DFT results

Crystal; System; Theory; Remark; Result
H3PO4-promoted aqueous-phase hydrolysis of the Ge-Si linkage in the GeH(SiH3)(OH)-SiH3 cluster representing SiGe; 3 additional explicit water molecules, 1 M etchant, direct pathway without adduct formation; ωB97M-V/SMD//B3LYP-D4; "this method missed its lab check; in ωB97M-V/SMD it lies below a neighboring minimum, so is no barrier from that side"; "Gibbs energy of the second transition state relative to the separated reactants (H transfer, 25 °C) 166.1 kJ/mol; Gibbs energy of the third transition state relative to the separated reactants (2 H transfers, 25 °C) 161.5 kJ/mol"
the aqueous oxidation of the Si-C bond of Si(OH)F2-CH3 (a cluster model of a low-k organosilicate) by peracetic acid; 3 further explicit waters, etchant at 1 mol/L, multistep oxidation; ωB97M-V/C-PCM//B3LYP-D4; "this method missed its lab check; probably too high, as this functional overestimates saddles with a long O-O bond"; Gibbs energy of the second transition state relative to the separated reactants (C-O forms, Si-C breaks and O-O breaks, 25 °C) 136.8 kJ/mol